{"formula": "Pd2V", "sg": "Immm, orthorhombic", "case": "(100) facet, 9.4 Å thin film", "xc": "MEAM (force field)", "surface energy [J/m²]": 2.23}
{"formula": "VNbO4", "sg": "Cmm2", "case": "(100) surface, 6.6 Å film", "xc": "DFT-HSE06", "remark": "doubtful: it includes the strain energy of another functional's geometry", "surface energy [J/m²]": 0.86}